Simulation summary

* ScPd5As [P4/mmm], substitutional silicon impurity at the arsenic site, 1 in every 4 substituted: r2SCAN+rVV10+SOC electronic density of states near the Fermi level (within about 0.4 eV) 0.209 states/eV per atom
* VMo3Ru12 [Imm2]: GGA-PBEsol electronic density of states near the Fermi level (within about 0.4 eV) 1.051 states/eV per atom, shear modulus (VRH average) 171.2 GPa, Young's modulus (Voigt–Reuss–Hill average) 436.3 GPa, maximum phonon frequency at Γ (simulation cell) 247.0 cm^-1, energy relative to the composition-weighted average of VRu3 and MoRu3 in their P63/mmc forms 6.513 meV/atom, Hill-averaged Poisson ratio 0.274
* Ba2MgAl3Ge4 [P-4m2], neutral germanium vacancy (site 2 of 3), 30 atoms/cell: DFT-LDA electronic density of states near the Fermi level (within about 0.4 eV) 0.297 states/eV per atom
* Mo2V2S5Se3 [Pm], substitutional niobium impurity at the vanadium site (next to 1 S and 5 Se), 1 in every 4 substituted: DFT-LDA electronic density of states near the Fermi level (within about 0.4 eV) 0.541 states/eV per atom
* W4Cr5 [I4/mmm], neutral chromium vacancy (14-fold site), 27 atoms/cell: r2SCAN meta-GGA electronic density of states near the Fermi level (within about 0.4 eV) 0.662 states/eV per atom
* PdZn7 [Fm-3m]: HSE06 hybrid DFT electronic density of states near the Fermi level (within about 0.4 eV) 0.194 states/eV per atom
* Sc3SnO [Pm-3m]: AM05 electronic density of states near the Fermi level (within about 0.4 eV) 0.970 states/eV per atom
* CuNi2TeO6 [R3], neutral nickel vacancy (site 2 of 2), 40 atoms/cell: r2SCAN+rVV10 (remark: doubtful: the run may have ended in a false, metastable or unconverged electronic or spin state) electronic density of states near the Fermi level (within about 0.4 eV) 0.278 states/eV per atom, spin polarization around the Fermi energy -20.41 %, total spin moment per cell 3.737 μB